Computed values

## a-B<sub>29</sub>C<sub>5</sub>H<sub>11</sub>Si<sub>55</sub> (mass density 2.268 g cm⁻³)
r2SCAN+rVV10 results
remark: a learned potential made the glass; this method failed its lab check; its conductivities tend to be low
Allen-Feldman thermal conductivity at 600 K: 0.767 W/m-K

## amorphous Al32La31Si25Zr12 oxide
r2SCAN+rVV10 results
remark: a learned potential made the glass; this method failed its lab check; its conductivities tend to be low
Allen-Feldman thermal conductivity at 100 K: 0.387 W/m-K
Allen-Feldman thermal conductivity at 150 K: 0.535 W/m-K
Allen-Feldman thermal conductivity at 200 K: 0.639 W/m-K
Allen-Feldman thermal conductivity at 250 K: 0.713 W/m-K
Allen-Feldman thermal conductivity at 400 K: 0.834 W/m-K
Allen-Feldman thermal conductivity at 500 K: 0.873 W/m-K

## a-(SiO<sub>2</sub>)<sub>0.742</sub>(P<sub>2</sub>O<sub>5</sub>)<sub>0.157</sub>(Al<sub>2</sub>O<sub>3</sub>)<sub>0.101</sub>
r2SCAN+rVV10 results
remark: a learned potential made the glass; this method failed its lab check; its conductivities tend to be low
Allen-Feldman thermal conductivity at 100 K: 0.427 W/m-K
Allen-Feldman thermal conductivity at 150 K: 0.584 W/m-K
Allen-Feldman thermal conductivity at 200 K: 0.694 W/m-K
Allen-Feldman thermal conductivity at 250 K: 0.774 W/m-K
Allen-Feldman thermal conductivity at 400 K: 0.919 W/m-K
Allen-Feldman thermal conductivity at 500 K: 0.974 W/m-K

## amorphous Bi58Pb42 oxide
r2SCAN+rVV10 results
remark: a learned potential made the glass; this method failed its lab check; its conductivities tend to be low
Allen-Feldman thermal conductivity at 100 K: 0.213 W/m-K
Allen-Feldman thermal conductivity at 150 K: 0.275 W/m-K
Allen-Feldman thermal conductivity at 200 K: 0.319 W/m-K
Allen-Feldman thermal conductivity at 250 K: 0.348 W/m-K
Allen-Feldman thermal conductivity at 400 K: 0.392 W/m-K
Allen-Feldman thermal conductivity at 500 K: 0.405 W/m-K

## a-SnO<sub>2</sub>–Ga<sub>2</sub>O<sub>3</sub>–In<sub>2</sub>O<sub>3</sub> (71.8 mol% SnO<sub>2</sub>, 14.7 mol% Ga<sub>2</sub>O<sub>3</sub>, 13.5 mol% In<sub>2</sub>O<sub>3</sub>)
r2SCAN+rVV10 results
remark: a learned potential made the glass; this method failed its lab check; its conductivities tend to be low
Allen-Feldman thermal conductivity at 100 K: 0.424 W/m-K
Allen-Feldman thermal conductivity at 150 K: 0.563 W/m-K
Allen-Feldman thermal conductivity at 200 K: 0.662 W/m-K
Allen-Feldman thermal conductivity at 250 K: 0.731 W/m-K
Allen-Feldman thermal conductivity at 400 K: 0.841 W/m-K
Allen-Feldman thermal conductivity at 500 K: 0.874 W/m-K

## a-ZnO-In<sub>2</sub>O<sub>3</sub> (molar ratio 88.3:11.7)
r2SCAN+rVV10 results
remark: a learned potential made the glass; this method failed its lab check; its conductivities tend to be low
Allen-Feldman thermal conductivity at 600 K: 0.878 W/m-K

## a-Si<sub>0.87</sub>Al<sub>0.13</sub>O<sub>1.36</sub>N<sub>0.38</sub>
r2SCAN+rVV10 results
remark: a learned potential made the glass; this method failed its lab check; its conductivities tend to be low
Allen-Feldman thermal conductivity at 100 K: 0.445 W/m-K
Allen-Feldman thermal conductivity at 150 K: 0.652 W/m-K
Allen-Feldman thermal conductivity at 200 K: 0.802 W/m-K
Allen-Feldman thermal conductivity at 250 K: 0.913 W/m-K
Allen-Feldman thermal conductivity at 400 K: 1.11 W/m-K
Allen-Feldman thermal conductivity at 500 K: 1.19 W/m-K

## amorphous B61H31N8 at 1.175 g/cm³
r2SCAN+rVV10 results
remark: a learned potential made the glass; this method failed its lab check; its conductivities tend to be low
Allen-Feldman thermal conductivity at 100 K: 0.158 W/m-K
Allen-Feldman thermal conductivity at 150 K: 0.216 W/m-K
Allen-Feldman thermal conductivity at 200 K: 0.269 W/m-K
Allen-Feldman thermal conductivity at 250 K: 0.315 W/m-K
Allen-Feldman thermal conductivity at 400 K: 0.412 W/m-K
Allen-Feldman thermal conductivity at 500 K: 0.449 W/m-K

## amorphous Al55Hf45 oxide
r2SCAN+rVV10 results
remark: a learned potential made the glass; this method failed its lab check; its conductivities tend to be low
Allen-Feldman thermal conductivity at 600 K: 1.13 W/m-K

## a-Se<sub>50</sub>Te<sub>50</sub>
r2SCAN+rVV10 results
remark: a learned potential made the glass; this method failed its lab check; its conductivities tend to be low
Allen-Feldman thermal conductivity at 100 K: 0.135 W/m-K
Allen-Feldman thermal conductivity at 150 K: 0.139 W/m-K
Allen-Feldman thermal conductivity at 200 K: 0.141 W/m-K
Allen-Feldman thermal conductivity at 250 K: 0.142 W/m-K
Allen-Feldman thermal conductivity at 400 K: 0.143 W/m-K
Allen-Feldman thermal conductivity at 500 K: 0.143 W/m-K

## a-(Al<sub>2</sub>O<sub>3</sub>)<sub>0.527</sub>(SiO<sub>2</sub>)<sub>0.351</sub>(CaO)<sub>0.122</sub>
r2SCAN+rVV10 results
remark: a learned potential made the glass; this method failed its lab check; its conductivities tend to be low
Allen-Feldman thermal conductivity at 100 K: 0.504 W/m-K
Allen-Feldman thermal conductivity at 150 K: 0.767 W/m-K
Allen-Feldman thermal conductivity at 200 K: 0.963 W/m-K
Allen-Feldman thermal conductivity at 250 K: 1.11 W/m-K
Allen-Feldman thermal conductivity at 400 K: 1.35 W/m-K
Allen-Feldman thermal conductivity at 500 K: 1.43 W/m-K

## amorphous As46Se54
r2SCAN+rVV10 results
remark: a learned potential made the glass; this method failed its lab check; its conductivities tend to be low
Allen-Feldman thermal conductivity at 600 K: 0.160 W/m-K

## a-(ZrO<sub>2</sub>)<sub>0.69</sub>(MgO)<sub>0.31</sub>
r2SCAN+rVV10 results
remark: a learned potential made the glass; this method failed its lab check; its conductivities tend to be low
Allen-Feldman thermal conductivity at 600 K: 1.26 W/m-K

## amorphous Zn33Sn26In21Ga20 oxide
r2SCAN+rVV10 results
remark: a learned potential made the glass; this method failed its lab check; its conductivities tend to be low
Allen-Feldman thermal conductivity at 100 K: 0.448 W/m-K
Allen-Feldman thermal conductivity at 150 K: 0.592 W/m-K
Allen-Feldman thermal conductivity at 200 K: 0.691 W/m-K
Allen-Feldman thermal conductivity at 250 K: 0.758 W/m-K
Allen-Feldman thermal conductivity at 400 K: 0.863 W/m-K
Allen-Feldman thermal conductivity at 500 K: 0.894 W/m-K

## a-Ge<sub>26</sub>As<sub>30</sub>Te<sub>44</sub> (at.%)
r2SCAN+rVV10 results
remark: a learned potential made the glass; this method failed its lab check; its conductivities tend to be low
Allen-Feldman thermal conductivity at 600 K: 0.144 W/m-K

## amorphous Ge46S49Te5
r2SCAN+rVV10 results
remark: a learned potential made the glass; this method failed its lab check; its conductivities tend to be low
Allen-Feldman thermal conductivity at 600 K: 0.235 W/m-K

## a-Ge<sub>36</sub>Si<sub>15</sub>Sb<sub>18</sub>Se<sub>31</sub> (at.%)
r2SCAN+rVV10 results
remark: a learned potential made the glass; this method failed its lab check; its conductivities tend to be low
Allen-Feldman thermal conductivity at 100 K: 0.166 W/m-K
Allen-Feldman thermal conductivity at 150 K: 0.178 W/m-K
Allen-Feldman thermal conductivity at 200 K: 0.183 W/m-K
Allen-Feldman thermal conductivity at 250 K: 0.185 W/m-K
Allen-Feldman thermal conductivity at 400 K: 0.188 W/m-K
Allen-Feldman thermal conductivity at 500 K: 0.189 W/m-K

## a-Ag<sub>10</sub>As<sub>17</sub>S<sub>73</sub> (at.%)
r2SCAN+rVV10 results
remark: a learned potential made the glass; this method failed its lab check; its conductivities tend to be low
Allen-Feldman thermal conductivity at 100 K: 0.162 W/m-K
Allen-Feldman thermal conductivity at 150 K: 0.175 W/m-K
Allen-Feldman thermal conductivity at 200 K: 0.180 W/m-K
Allen-Feldman thermal conductivity at 250 K: 0.183 W/m-K
Allen-Feldman thermal conductivity at 400 K: 0.186 W/m-K
Allen-Feldman thermal conductivity at 500 K: 0.187 W/m-K

## amorphous Ti63Si24La13 oxide
r2SCAN+rVV10 results
remark: a learned potential made the glass; this method failed its lab check; its conductivities tend to be low
Allen-Feldman thermal conductivity at 600 K: 1.10 W/m-K

## a-Ga<sub>12</sub>Te<sub>88</sub> (at.%)
r2SCAN+rVV10 results
remark: a learned potential made the glass; this method failed its lab check; its conductivities tend to be low
Allen-Feldman thermal conductivity at 600 K: 0.134 W/m-K

## a-(Al<sub>2</sub>O<sub>3</sub>)<sub>0.379</sub>(HfO<sub>2</sub>)<sub>0.483</sub>(SiO<sub>2</sub>)<sub>0.138</sub>
r2SCAN+rVV10 results
remark: a learned potential made the glass; this method failed its lab check; its conductivities tend to be low
Allen-Feldman thermal conductivity at 600 K: 1.15 W/m-K

## a-(TiO<sub>2</sub>)<sub>0.571</sub>(HfO<sub>2</sub>)<sub>0.286</sub>(La<sub>2</sub>O<sub>3</sub>)<sub>0.143</sub>
r2SCAN+rVV10 results
remark: a learned potential made the glass; this method failed its lab check; its conductivities tend to be low
Allen-Feldman thermal conductivity at 100 K: 0.395 W/m-K
Allen-Feldman thermal conductivity at 150 K: 0.561 W/m-K
Allen-Feldman thermal conductivity at 200 K: 0.686 W/m-K
Allen-Feldman thermal conductivity at 250 K: 0.777 W/m-K
Allen-Feldman thermal conductivity at 400 K: 0.927 W/m-K
Allen-Feldman thermal conductivity at 500 K: 0.974 W/m-K

## a-Al<sub>2</sub>O<sub>3</sub>–ZrO<sub>2</sub> (69.5 mol% Al<sub>2</sub>O<sub>3</sub>, 30.5 mol% ZrO<sub>2</sub>)
r2SCAN+rVV10 results
remark: a learned potential made the glass; this method failed its lab check; its conductivities tend to be low
Allen-Feldman thermal conductivity at 100 K: 0.513 W/m-K
Allen-Feldman thermal conductivity at 150 K: 0.812 W/m-K
Allen-Feldman thermal conductivity at 200 K: 1.05 W/m-K
Allen-Feldman thermal conductivity at 250 K: 1.22 W/m-K
Allen-Feldman thermal conductivity at 400 K: 1.52 W/m-K
Allen-Feldman thermal conductivity at 500 K: 1.61 W/m-K

## a-C<sub>60</sub>H<sub>40</sub> (mass density 2.391 g cm⁻³)
r2SCAN+rVV10 results
remark: a learned potential made the glass; the glass is under strong stress; this method failed its lab check; its conductivities tend to be low
Allen-Feldman thermal conductivity at 100 K: 0.400 W/m-K
Allen-Feldman thermal conductivity at 150 K: 0.710 W/m-K
Allen-Feldman thermal conductivity at 200 K: 1.00 W/m-K
Allen-Feldman thermal conductivity at 250 K: 1.26 W/m-K
Allen-Feldman thermal conductivity at 400 K: 1.82 W/m-K
Allen-Feldman thermal conductivity at 500 K: 2.06 W/m-K